DFT results

wurtzite aluminum nitride (space group P6_3mc), Si substituting for Al paired with a N vacancy, charge +1, spin 1/2, about Cs symmetry, nucleus: Al with 3 N at 1.87 to 1.89 Å, 3.2 Å from the atom with the most spin / DFT-HSE06 / quadrupole coupling constant C_Q(²⁷Al): 14.3 MHz / EFG asymmetry parameter η: 0.18 / atomic spin population (Voronoi partitioning): 0.094 electrons / integrated s spin density inside the atomic PAW sphere: 0.007 electrons / p-orbital spin population in the atom's PAW sphere: 0.014 electrons / N_d↑ − N_d↓ in the atom's PAW sphere: 0.006 electrons
alpha-Al2O3 (space group R-3c), Mo on Al's site, charge -1, spin 1, about C3 symmetry, nucleus: Al with 6 O at 1.80 to 1.99 Å, 3.49 Å from the atom with the most spin, mean of 3 alike / DD-PBE0 on HSE06 geometries / quadrupole coupling constant C_Q(²⁷Al): -4.68 MHz / atomic spin population (Voronoi partitioning): 0.003 electrons